Calculated properties

Q: What does r2SCAN give for the (010) facet of monoclinic LaVOSe2 [C2/m] (slab thickness = 7.8 Å)?
A: The net magnetization is 0.4 Bohr magnetons per atom.

Q: What does WC give for the (110) facet of tetragonal Fe3CoPt4 intermetallic [P4/mmm] (slab thickness = 7.6 Å)?
A: The near-Fermi-level density of states (DOS, window half-width ≈ 0.2 eV) is 1.138 states/eV per atom, the spin polarization P close to the Fermi level is -60.39 % and the largest local magnetic moment (spin contribution) is 3.248 μB.

Task: estimate the HISS result for the (11-20) surface of TiNbMo4Ru2 [R-3m] (8.8 Å film).
Answer: near-Fermi-level density of states (DOS, window half-width ≈ 0.2 eV) 0.595 states/eV per atom

Task: estimate the PBEsol result for a neutral In-on-Pd antisite in PtPd4InGe [P4/mmm] (28-atom cell, from the pure elements).
Answer: defect formation enthalpy ΔHf 0.2 eV

Q: What does HSE03 give for orthorhombic Au2Ag3Cu2 intermetallic [Cmmm]?
A: The near-Fermi-level density of states (DOS, window half-width ≈ 0.2 eV) is 0.231 states/eV per atom.

Q: What does r²SCAN+D3(BJ)-ATM give for a neutral Ag-on-vanadium antisite in tetragonal VAgAl2 intermetallic [P4/mmm] (32-atom simulation cell)?
A: The near-Fermi-level density of states (DOS, window half-width ≈ 0.4 eV) is 0.392 states/eV per atom.

Task: estimate the HSE06 result for the (0001) facet of trigonal ruthenium iridium oxide Ru2IrO6 [P-3m1] (slab thickness = 8.2 Å).
Answer: near-Fermi-level density of states (DOS, window half-width ≈ 0.2 eV) 0.128 states/eV per atom

Q: What does HSE06 give for a neutral Se vacancy (site 5 of 5) in Mg2Cd4SSe5 [Pm] (48-atom cell) (remark: doubtful)?
A: The calculated maximum gap around the Fermi energy is 1.886 eV and the calculated HOMO-LUMO gap is 1.886 eV.

Task: estimate the PBEsol result for a neutral N interstitial in hcp Hf [P63/mmc] (36-atom cell).
Answer: near-Fermi-level density of states (DOS, window half-width ≈ 0.4 eV) 0.861 states/eV per atom

Q: What does r2SCAN give for a (100) film of Pt4Ni4Ga intermetallic (roughly 8 angstroms thick, using the ordered phase's crystallographic axes)?
A: The near-Fermi-level density of states (DOS, window half-width ≈ 0.2 eV) is 0.884 states/eV per atom, the spin polarization P close to the Fermi level is -58.04 % and the largest local magnetic moment (spin contribution) is 0.782 μB.

Task: estimate the r²SCAN+SOC result for a sheet of Ti2SbTe2 [R-3m] (2 layers).
Answer: near-Fermi-level density of states (DOS, window half-width ≈ 0.2 eV) 0.605 states/eV per atom

Task: estimate the PET-OMat-S (machine-learned potential) result for orthorhombic Co3Cu4 intermetallic [Imm2].
Answer: formation energy 0.1 eV/atom